Simulation summary

Formula	Theory	Remark	Standard deviation over sites of the Fermi level, counted upwards from the conduction band minimum, at which the ion takes two electrons and parts into a neutral O vacancy and a distant ion (charge +1) [eV]
O-site F dopant in amorphous InGaZnO (In/Ga/Zn = 1/1/4)	DFT-r2SCAN	a learned potential made the glass; not checked against measurements; the sites that gave a value needn't be typical	0.19